Compound; Symmetry; Case; Theory; Remark; Result
AgIn₆Au₅Sn₃; P1, No. 1; -; LDA; -; density of states within about 0.4 eV of the Fermi energy 0.340 states/eV per atom
Mg3RuPd2In3; P-62m; -; r²SCAN; -; "C33 99.78 GPa; C44 40.49 GPa; Poisson's ratio (Voigt–Reuss–Hill average) 0.337; polycrystalline longitudinal sound velocity 4.338 km s⁻¹; transverse wave speed cT in a polycrystalline solid 2.152 km s⁻¹; elastic-constant Debye temperature TD 271.8 K"
YCo₄Ni₈; C2/m, No. 12; -; HSE06; -; "density of states within about 0.4 eV of the Fermi energy 0.262 states/eV per atom; spin polarisation near the Fermi level -12.25 %; largest local spin magnetic moment μ_spin 2.145 Bohr magnetons"
NiCu₃; R3̄m, No. 166; -; r2SCAN+SOC; -; density of states within about 0.4 eV of the Fermi energy 0.597 states/eV per atom
Co₃Pd₄Ni; P6̄m2, No. 187; -; LDA; doubtful: it includes the strain energy of another functional's geometry; formation energy per atom 0.23 eV/atom
Mg₂YAg; F4̄3m, No. 216; (110)-oriented surface, t_film = 9.9 Å; HSE06; -; density of states within about 0.2 eV of the Fermi energy 0.542 states/eV per atom
PdAu₄Al; Amm2, No. 38; -; N12; doubtful: it includes the strain energy of another functional's geometry; formation energy per atom -0.24 eV/atom
ordered Hf₀.₇₅Zr₀.₂₅C; P4/mmm, No. 123; neutral Hᵢ center, cell size N_atoms = 32; r2SCAN+SOC; -; density of states within about 0.4 eV of the Fermi energy 0.129 states/eV per atom
Ge3Se2O4; P1; -; SevenNet-0 (machine-learned potential); -; mean atomic volume 19.4 Å3/atom
Ni2SnSb; P-6m2; neutral Sb vacancy, 32-atom cell, from the pure elements; AM05; doubtful: it includes the strain energy of another functional's geometry; energy of formation 3.20 eV
Pd5Se4; P21/c; -; PBEsol; without LO-TO splitting; ω_max(Γ) 247 cm-1
La₃Te₂S; P3̄m1, No. 164; (101̄0)-oriented surface, t_film = 11.2 Å; HSE06; -; work function Φ 3.18 eV